Formula	Symmetry	System	Functional	Remark	Result
freestanding (101)-oriented ZrO₂ thin film 8 cation layers thick, cut from the ferroelectric orthorhombic Pca2_1 phase	-	polar along c, 1×2 lateral cell, O²⁻ excess on the positive face and equal deficit on the negative face, each 1 per 74 Å²	r²SCAN+rVV10	not checked against measurements	cation layer 1–2 spacing (numbering from the +P face) 1.475 Å; cation layer 2–3 spacing (numbering from the +P face) 1.968 Å; cation layer 3–4 spacing (numbering from the +P face) 1.788 Å; cation layer 4–5 spacing (numbering from the +P face) 1.836 Å; cation layer 5–6 spacing (numbering from the +P face) 1.819 Å; cation layer 6–7 spacing (numbering from the +P face) 1.897 Å
aqueous-phase Si–N bond scission by F⁻/NH₄⁺ in the SiN_x model cluster Si(NH₂)₂F-NHSiH₃	-	associative reaction path, 1 M etchant as a preformed complex, 3 added explicit waters	ωB97M-V/SMD//B3LYP-D4	this method missed its lab check	relative Gibbs energy of the pre-reactive complex (25 °C, separated reactants as zero) 21.4 kJ/mol; Gibbs energy of activation Δ‡G for TS1 measured from the isolated reactants (formation of the Si-F bond, 25 °C) 31.5 kJ/mol; G(first intermediate, adduct) − G(separated reactants) at 25 °C 7.3 kJ/mol; ΔG(separated reactants → TS2) at 25 °C (H transfer) 29.6 kJ/mol; ΔG of the second intermediate vs. separated reactants (adduct, 25 °C) 19.7 kJ/mol; Gibbs free energy change from the isolated reactants to transition state 3 (silicon–nitrogen bond scission) at 25 °C 24.6 kJ/mol
amorphous In-Zn mixed oxide with a molar In-to-Zn ratio of 5:1	-	O atom (bonded to 3 In and 1 Zn; 3.11 Å from the defect) at an O vacancy holding one H (charge +1; as H on metal; the missing O was bonded to 1 In and 2 Zn; nearest metals In at 1.8 Å, Zn at 2.1 Å, Zn at 2.7 Å, In at 3.6 Å and In at 3.6 Å)	HSE06 on r²SCAN geometries	such values missed their lab check; a learned potential made the glass	electric quadrupole coupling constant C_Q of the O-17 nucleus -2.00 MHz
gas-phase dissociation Y(EtCp)3 → Y(EtCp)2 + EtCp	-	-	PBE0-D3(BJ)//ωB97X-D3(BJ)	not checked against measurements	ΔE_diss(0 K) 3.90 eV
2% biaxially compressed free-standing ML 2H-MoS₂ containing one Re_Mo defect	-	-	rev-vdW-DF2	such values missed their lab check	trap level Et − Ev (+1/0) 1.29 eV; trap depth Ec − Et (+1/0) 0.52 eV; ε(+1/0) vs. vacuum -4.78 eV; trap level Et − Ev (0/-1) 1.99 eV; trap depth Ec − Et (0/-1) -0.18 eV; ε(0/-1) vs. vacuum -4.08 eV
zinc-blende BP	F-43m	W on B's site, charge +1, 2 unpaired electrons	HSE06 hybrid DFT	from a small supercell, whose images affect the defect strongly	W-P bond length (4 nearest P atoms) 2.26 Å; force constant k of the W–P stretch (4 nearest P atoms) 19.7 eV/Å²
O vacancy near the amorphous HfO₂/amorphous In₂O₃ interface	-	1.6 Å into the amorphous In2O3 from interface 2, total charge +1, reaction: H in the O vacancy → the vacancy + H on a nearby anion	HISS	one path at one site in one model; an end point may not be fully relaxed; the products have a lower arrangement; not checked against measurements	reverse reaction barrier 0.51 eV; reaction energy 0.48 eV
model native oxide of Mo: a-MoO₃, 4.1 OH nm⁻²	-	reaction [C4H9S]* + MoCl5 → Cl* + [C4H9S]MoCl4 at a full inhibitor layer of butanethiol (bound by BuSH + OH* → C4H9S* + H2O; 4.1 per nm²), less one molecule per cell,, surface cell area 1.46 nm², p = 10 Pa	transition-state theory on HSE06-D3(BJ)//r²SCAN+rVV10	not checked against measurements; a structure isn't fully relaxed; one patch of a glass that a learned potential made; other bonds change too; with estimated vibrations	log10(net TOF / s⁻¹) at 250 °C, without competing reactions 0.2; log10(net TOF / s⁻¹) at 400 °C, without competing reactions 0.9; log10(net TOF / s⁻¹) at 550 °C, without competing reactions 0.7
MoH2Cp2 adsorbed on Si-terminated tetragonal MoSi2(112)	-	-	rev-vdW-DF2	some starts fell apart, so it may be short-lived	ΔZPE of adsorption 0.02 eV; Bader net charge Q_ads 0.23 e; change in work function due to adsorption of one adsorbate per 1.65 nm² -1.46 eV; largest harmonic frequency of the adsorbed species 3163 cm-1
4H-SiC	-	(Cᵢ + B_Si) complex, 4H polytype, charge +1, Cs symmetry, local vibrational mode: the 5th highest of 5, mostly of atoms other than the defect's C and B, in a phonon gap	r2SCAN meta-GGA	its lab check passed, but had no case like this	harmonic vibrational frequency 679 cm-1
wurtzite ZnO with 16.7% Mg on the cation sublattice	-	fully relaxed, one Zn₄₀Mg₈O₄₈ SQS, uniform switching through the layered hexagonal (P6_3/mmc) structure	DFT (PBEsol)	not checked against measurements	polarisation switching barrier 89.6 meV per formula unit; energy of the polarization-reversed state with respect to the starting state, for a fixed dopant arrangement -0.1 meV per formula unit
gaseous NO⁻	-	triplet, anion of: nitric oxide	ωB97X-D3(BJ)	-	Hirshfeld charge q(N) -0.56 e; Hirshfeld charge q(O) -0.44 e; Hirshfeld spin on N 1.33; Hirshfeld spin on O 0.67
gaseous Sn(GeH3)Cl3	-	name: trichloro(germyl)tin	ωB97M-V without VV10//ωB97X-D3(BJ)	not checked against measurements	mean static electronic polarizability volume α′ 17.3 Å3
SiH3OCH3 adsorbed on Si-terminated TaSi2(10-12)	-	-	optB88-vdW//rev-vdW-DF2	the same calculation in rev-vdW-DF2 missed its lab check on binding energies	adsorption free energy in the harmonic approximation at 200 °C and 10 Pa 0.18 eV; adsorption free energy in the harmonic approximation at 300 °C and 10 Pa 0.45 eV; adsorption free energy in the harmonic approximation at 400 °C and 10 Pa 0.71 eV
aqueous cleavage of the Si-H bond of Si(OSiH3)3-H (a cluster model of silicon's native oxide) by OH⁻ with N(CH3)4⁺	-	associative reaction path, 1 M etchant as a preformed complex, 3 added explicit waters	r²SCAN-D4/SMD//B3LYP-D4	this method missed its lab check	largest free energy barrier at 25 °C measured from the reactants or any preceding minimum 43.4 kJ/mol; lg(k/s⁻¹) per bond from Eyring theory at 25 °C and c(preassociated etchant) = 1 mol/L 5.2
C	Fd-3m	N on C's site, charge -1	HSE06 hybrid DFT	from a small supercell, whose images affect the defect strongly	minimum principal value of the onsite force-constant tensor Φii of the nitrogen atom 25.3 eV/Å²; on-site IFC of N (intermediate axis) 57.8 eV/Å²; largest eigenvalue of the on-site force-constant matrix of N 57.8 eV/Å²
amorphous SiO2 with 4.1 OH per nm²	-	HfCl4 adsorbed on a full inhibitor layer of 1,3-diisopropylimidazol-2-ylidene (bound by IiPr + H* → C9H17N2*; 0.7 per nm²), 1.45 nm² cell, gas at 10 Pa	transition-state theory on ωB97M-V//r²SCAN+rVV10	not checked against measurements; one patch of a glass that a learned potential made; the slab has a lower form; with estimated vibrations	log10 θeq of the intact molecule at 250 °C, neglecting reactions 0.0
aqueous cleavage of the B-O bond of [B(OH)F2-OSiH3]⁻ (a cluster model of borosilicate glass) by acid hydrolysis with H3O⁺	-	extra explicit H2O: 3, etchant: 1 mol/L, mechanism: dissociative	ωB97M-V/SMD//B3LYP-D4	this method missed its lab check; rough, as its top isn't a saddle	largest free energy barrier at 25 °C measured from the reactants or any preceding minimum 54.5 kJ/mol; log10 of the Eyring rate constant per bond (s⁻¹) at 25 °C and 1 M etchant 3.2; per-bond log_10(k_TST/L mol⁻¹ s⁻¹) at 25 °C in the dilute limit 3.2
amorphous indium gallium zinc oxide with an atomic ratio of In:Ga:Zn = 1:1:2	-	O atom (bonded to 1 In, 1 Ga and 2 Zn at 1.98 to 2.21 Å), no defects, quench #2	r2SCAN meta-GGA	such values missed their lab check; a learned potential made the glass	electric quadrupole coupling constant C_Q of the O-17 nucleus 1.69 MHz; ηQ 0.85
Mo(110) with 0.9 F per nm² on its terrace	-	etch step *MoF2 + *F → MoF3(g) (the Mo is an adatom, and takes F from the terrace), 1.12 nm² cell	r²SCAN+rVV10	not checked against measurements	E_act 0.84 eV
rutile TiO2 with 1 Nd for Ti and 1 Ta for Ti in 8 formula units	-	lowest arrangement found, stress-free, space group P1, the ideal rutile cell's axes a ≤ b, single domain at 0 K and fixed strain	DFT (PBEsol)	the same calculation in r2SCAN+rVV10 missed its lab check; functionals give different forms of the rutile cell; functionals disagree over twofold along one direction; the cell is polar, so this may be a frozen ferroelectric's response; undoped rutile TiO2 comes out much too soft	smallest eigenvalue of the static dielectric tensor 15.2; middle principal value of the diagonalised static permittivity tensor 47.0; largest eigenvalue of the static dielectric tensor 49.3
C2/Ir(111)	-	-	rev-vdW-DF2	-	Bader net charge Q_ads -0.72 e; change in work function due to adsorption of one adsorbate per 1.03 nm² -0.01 eV; largest harmonic frequency of the adsorbed species 1187 cm-1
the gas-phase reaction Hf(NMe2)(OH)3 → Hf(NMe2)(OH)2 + OH	-	-	a collision-limit estimate on CCSD(T)//PBE0-D3(BJ)	not checked against measurements	upper-limit estimate of log10(k∞ / s⁻¹) at T = 200 °C -42.9; upper-limit estimate of log10(k∞ / s⁻¹) at T = 300 °C -32.5; upper-limit estimate of log10(k∞ / s⁻¹) at T = 400 °C -25.2
bare Ru(0001)	-	reaction RuO4 → RuO3* + O* at a full inhibitor layer of butanal (bound by butanal → C4H7O* + ½ H2; 3.8 per nm²), less one molecule per cell,, 1.57 nm² cell, gas at 10 Pa	transition-state theory on r²SCAN+rVV10	not checked against measurements; from a constrained structure, not a true saddle; the inhibitors move aside, over an unknown barrier; the product can fall back, so it assumes a further step that takes 1 s; with estimated vibrations	log10(net TOF / s⁻¹) at 150 °C, without competing reactions 2.2; log10(net TOF / s⁻¹) at 250 °C, without competing reactions 1.8; log10(net TOF / s⁻¹) at 350 °C, without competing reactions 1.6